First-principles data

r2SCAN gives interstitial F in OsAl (space group Pm-3m) (under 1 bar of F2, if no compound forms) (remark: not checked against measurements) a log₁₀ solubility of F (F/host atomic ratio) at 100 °C of -19.4, a log₁₀ solubility of F (F/host atomic ratio) at 400 °C of -12.3 and a log₁₀ solubility of F (F/host atomic ratio) at 800 °C of -8.9.
r2SCAN+rVV10 on rescaled r2SCAN geometries predicts that F trapped at a vacancy in Ta (space group Im-3m) (vacancies in equilibrium, under 1 bar each of HF and H2, if no compound forms) (remark: not checked against measurements) has a log₁₀ solubility of F (F/host atomic ratio) at 100 °C of -31.8, a log₁₀ solubility of F (F/host atomic ratio) at 400 °C of -19.2 and a log₁₀ solubility of F (F/host atomic ratio) at 800 °C of -13.2.
r2SCAN predicts that the bound vacancy–fluorine pair in Al (space group Fm-3m) (equilibrated vacancies, P_HF = P_H₂ = 1 bar, provided no compound phase forms) (remark: not checked against measurements) has a log₁₀ solubility of F (F/host atomic ratio) at 100 °C of -7.7, a log₁₀ solubility of F (F/host atomic ratio) at 400 °C of -5.8 and a log₁₀ solubility of F (F/host atomic ratio) at 800 °C of -4.8.
r2SCAN+rVV10 on rescaled r2SCAN geometries predicts that the bound vacancy–fluorine pair in Rh (space group Fm-3m) (equilibrated vacancies, P_HF = P_H₂ = 1 bar, provided no compound phase forms) (remark: not checked against measurements) has a log₁₀ solubility of F (F/host atomic ratio) at 100 °C of -53.0, a log₁₀ solubility of F (F/host atomic ratio) at 400 °C of -30.5 and a log₁₀ solubility of F (F/host atomic ratio) at 800 °C of -20.0.
PBEsol on rescaled r2SCAN geometries predicts that a F interstitial defect in Al₃Nb (space group I4/mmm) (at 1 bar F₂, assuming no compound formation) (remark: not checked against measurements; beyond the dilute limit, so only a formal value) has a log₁₀ solubility of F (F/host atomic ratio) at 100 °C of 2.9, a log₁₀ solubility of F (F/host atomic ratio) at 400 °C of -0.2 and a log₁₀ solubility of F (F/host atomic ratio) at 800 °C of -1.5.
RPBE on rescaled r2SCAN geometries predicts that F trapped at a vacancy in W (space group Im-3m) (vacancies in equilibrium, under 1 bar each of HF and H2, if no compound forms) (remark: not checked against measurements) has a log₁₀ solubility of F (F/host atomic ratio) at 100 °C of -72.4, a log₁₀ solubility of F (F/host atomic ratio) at 400 °C of -41.6 and a log₁₀ solubility of F (F/host atomic ratio) at 800 °C of -27.2.
r2SCAN+rVV10 on rescaled r2SCAN geometries gives a F interstitial defect in Mo₃Si (space group Pm-3n) (at 1 bar F₂, assuming no compound formation) (remark: not checked against measurements) a log₁₀ solubility of F (F/host atomic ratio) at 100 °C of -30.3, a log₁₀ solubility of F (F/host atomic ratio) at 400 °C of -18.5 and a log₁₀ solubility of F (F/host atomic ratio) at 800 °C of -13.0.
RPBE on rescaled r2SCAN geometries predicts that interstitial F in ZrN (space group Fm-3m) (under 1 bar of F2, if no compound forms) (remark: not checked against measurements) has a log₁₀ solubility of F (F/host atomic ratio) at 100 °C of -12.0, a log₁₀ solubility of F (F/host atomic ratio) at 400 °C of -8.8 and a log₁₀ solubility of F (F/host atomic ratio) at 800 °C of -7.3.
RPBE on rescaled r2SCAN geometries gives interstitial F in PtAl2 (space group Fm-3m) (under 1 bar each of HF and H2, if no compound forms) (remark: not checked against measurements; a lower, broken-up form of the interstitial isn't counted) a log₁₀ solubility of F (F/host atomic ratio) at 100 °C of -21.5, a log₁₀ solubility of F (F/host atomic ratio) at 400 °C of -13.5 and a log₁₀ solubility of F (F/host atomic ratio) at 800 °C of -9.7.
PBEsol on rescaled r2SCAN geometries gives a F interstitial defect in Ru (space group P6₃/mmc) (at 1 bar F₂, assuming no compound formation) (remark: not checked against measurements) a log₁₀ solubility of F (F/host atomic ratio) at 100 °C of -53.7, a log₁₀ solubility of F (F/host atomic ratio) at 400 °C of -31.8 and a log₁₀ solubility of F (F/host atomic ratio) at 800 °C of -21.6.
r2SCAN predicts that a F interstitial defect in ScAl₃ (space group Pm-3m) (P_HF = P_H₂ = 1 bar, solid solution only, compounds not considered) (remark: not checked against measurements) has a log₁₀ solubility of F (F/host atomic ratio) at 100 °C of -13.1, a log₁₀ solubility of F (F/host atomic ratio) at 400 °C of -9.0 and a log₁₀ solubility of F (F/host atomic ratio) at 800 °C of -6.9.
RPBE on rescaled r2SCAN geometries gives the bound vacancy–fluorine pair in Ir (space group Fm-3m) (equilibrated vacancies, P_HF = P_H₂ = 1 bar, provided no compound phase forms) (remark: not checked against measurements) a log₁₀ solubility of F (F/host atomic ratio) at 100 °C of -66.1, a log₁₀ solubility of F (F/host atomic ratio) at 400 °C of -38.0 and a log₁₀ solubility of F (F/host atomic ratio) at 800 °C of -24.9.
r2SCAN+rVV10 on rescaled r2SCAN geometries predicts that interstitial F in TiAl3 (space group I4/mmm) (under 1 bar each of HF and H2, if no compound forms) (remark: not checked against measurements) has a log₁₀ solubility of F (F/host atomic ratio) at 100 °C of -21.4, a log₁₀ solubility of F (F/host atomic ratio) at 400 °C of -13.7 and a log₁₀ solubility of F (F/host atomic ratio) at 800 °C of -10.1.